According to DFT-PBEsol, triclinic Br2 Cl4 In1 Sr2 Tl1 (space group P1) has a calculated bandgap of 3.46 eV.

In experiments on unstrained Cu3Sn (phase not stated), the band gap is 0 eV (a metal, no gap). At the BEEF-vdW level, ε-Cu3Sn (space group Pmmn) (+4.5% shear strain between [010] and [100]) shows a calculated bandgap of 0.00 eV.